Within DFT (r2SCAN), orthorhombic yttrium tantalum iridium antimonide YTaIr2Sb2 (#31) is found to have a NN Ta–Ir separation of 2.50 Å, a NN Ir–Sb separation of 2.64 Å and a NN Y–Ir separation of 2.83 Å.

Within DFT (r2SCAN), Ba3AuIn3 (C2/m) is found to have a NN Au–In separation of 2.90 Å, a nearest-neighbour In–In distance of 3.15 Å, a NN Ba–Au separation of 3.37 Å and a NN Ba–In separation of 3.59 Å.